r2SCAN gives the 197Au Mössbauer spectrum of Rh2AuSn4 (space group R-3m) a quadrupole splitting (Au) of -3.14 mm/s, a field gradient Vzz (Au) of -29.6 ×10²¹ V/m² and a field gradient's asymmetry (Au) of 0.00.

r2SCAN gives Ni2Cu8Au (space group C2/m) a quadrupole coupling size (Au) of 36.6 MHz and a highest NQR line (Au) of 20.6 MHz.

r²SCAN with HSE06 band edges gives a F substitutional on O in Ba3MgNb2O9 (space group P-3m1, No. 164) (site 6i at 0.17 0.83 0.67) (remark: further charges may be stable) a transition level below conduction band (+1/0) of 0.36 eV.

r²SCAN with spin–orbit coupling gives LaMn2P2 (space group I4/mmm, No. 139) an orbital moments (spins along c, Mn) of 0.013 μB and an orbital moments (spins along a, Mn) of 0.014 μB.

r2SCAN predicts that LaBiV2O8 (space group I-4m2) has a hole polaron mass of 7.7 m_e.

r²SCAN with HSE06 band edges gives Sn vacancy in alpha-PbO2-type SnO2 (space group Pbcn) a transition level above valence band (+4/+3) of 0.51 eV, a transition level below conduction band (+4/+3) of 2.62 eV and a transition level below conduction band (-3/-4) of 0.20 eV.

HSE06 with spin–orbit coupling predicts that valence-band holes in FeTa2S6 (space group Cm, No. 8) has a Seebeck coefficient at 300 K (doping 1e+18 per cm³) of 637 μV/K, a Seebeck coefficient at 300 K (doping 1e+19 per cm³) of 439 μV/K, a Seebeck coefficient at 300 K (doping 1e+20 per cm³) of 242 μV/K and a Seebeck coefficient at 300 K (doping 1e+21 per cm³) of 66 μV/K.

r2SCAN gives Ga2P3O9F3 (space group P6_3/m, No. 176) (at 300 K) a median free path (heat carriers) of 14 nm and a median lifetime (heat carriers) of 5.1 ps.

r2SCAN predicts that Li3Rh2NpS6 (space group C2/m, No. 12) has a calculated least direct gap of 0.50 eV.

r²SCAN with HSE06 band edges predicts that a Hf-on-Y antisite in Y2Hf2O5Se2 (space group I4/mmm, No. 139) (remark: further charges may be stable) has a transition level below conduction band (+1/0) of 0.55 eV.

revPBE+D3 predicts that LaAuSb2 (space group P4/nmm, No. 129) has a longitudinal speed of sound of 3.60 km/s, a transverse speed of sound of 1.94 km/s and a Debye temperature of 219 K.

r²SCAN+rVV10 gives CoCrSe2 (space group Pmm2) a rms displacement at 298 K (Co, a) of 0.088 Å, a rms displacement at 298 K (Co, b) of 0.087 Å, a rms displacement at 298 K (Co, c) of 0.127 Å, a rms displacement at 298 K (Cr, a) of 0.085 Å, a rms displacement at 298 K (Cr, b) of 0.085 Å and a rms displacement at 298 K (Cr, c) of 0.125 Å.